We ran PET-OMat-S (machine-learned potential) on SnTi₄C₂Se (#187) and found that its lowest optical phonon at the zone centre (negative if imaginary) is 85.25 cm⁻¹.

When MoNbS₂Se₂ (#44) is calculated with DFT-HSE06, the density of states within about 0.4 eV of the Fermi level is 0.265 states/eV per atom.

When Bi substituting for Si (site 2 of 2) in CaZrIr4Si4 (P4/mmm) (1 in 16) is calculated with rev-vdW-DF2 (remark: doubtful: it includes the strain energy of another functional's geometry), the substitution energy is 3.04 eV.

When Hf6Fe5Ni (Immm) is calculated with DFT-r2SCAN, the energy of formation is -0.14 eV per atom.

We ran DFT-PBEsol on vanadium replacing Sn in SnGa₂ZnN₄ (#25) (1/4 substitution) and found that its substitution energy is -1.47 eV.

When neutral Ba on the Ca site (Ba_Ca) in ZnMgCaBa (#216) (32-atom simulation cell) is calculated with SOGGA, the density of states within about 0.4 eV of the Fermi level is 0.821 states/eV per atom.

We ran DFT-r2SCAN on YPt2Ni3 (P6/mmm) and found that its net moment is 0.33 μB per atom.

We ran PET-OMat-S (machine-learned potential) on SrBa₃Si₆ (#38) (remark: doubtful: the cell and its end members may not have kept one structure) and found that its energy of mixing from Sr2Si3 and Ba2Si3 in the Cmcm structure is 0.147 meV/atom.

When AgAuMg₂Ba (#107) is calculated with DFT-HSE06, the density of states within about 0.2 eV of the Fermi level is 0.438 states/eV per atom.

We ran DFT-r2SCAN on N replacing C (N_C) (site 2 of 2) in Nb₄HfC₃ (#194) (16.7% N substitution) and found that its lattice constant a is 3.151 Å, its lattice constant c is 25.54 Å, its mean distance from the doped site to its 6 nearest neighbours is 2.268 Å and its change in volume per atom is -0.109 %.

When a neutral H interstitial in HfPt6Cu (P4/mmm) (32-atom cell) is calculated with DFT-r2SCAN, the largest shift of a host atom is 0.083 Å.

We ran DFT-HSE06 on the (1 0 0) Zn₃Hg₂S₂Te₃ surface (#44) (film 8.4 angstroms in thickness) and found that its ionization potential is 5.50 eV.

We ran DFT-r2SCAN on the (101̄0) VHf₂C₃ surface (#164) (film 8.2 angstroms in thickness) and found that its mean distance to the nearest neighbour is 2.004 Å, its distance between the film's outermost nuclei is 7.316 Å and its shortest distance between two atoms is 1.621 Å.

When the (112̄0) ZrHfCS surface (#160) (film 10.1 angstroms in thickness) is calculated with HISS, the theoretical band gap is 0.00 eV.

We ran HSE06+D3 on an atomically thin sheet of Zr₂Se₃Te (#12) (2L) and found that its theoretical smallest direct gap is 0.638 eV.

When the (1 0 0) Co₂RhIr surface (#119) (film 3.6 angstroms in thickness) is calculated with DFT-HSE06, the net moment is 1.63 μB per atom.